First-principles data

r2SCAN+rVV10 run on SiO2(101) (α-cristobalite, single SiOH: 4.9 nm⁻²), O atom (in CH4AlO; bonded to H and Al; accepting an H bond from O) of the adsorbed product of the step O-AlMe2* + H2O → O-AlMe(OH)* + CH4 (earlier: AlMe3 monomer binds at O-H and loses Me as CH4), adsorption density 0.61 nm⁻² (remark: the product may have lower forms) finished: bond length O-H = 0.96 Å, bond length O-Al = 1.74 Å, hydrogen-bond length from H to its acceptor (accepted from O) = 1.63 Å, height above the adsorbate-free surface's top heavy atom = 1.2 Å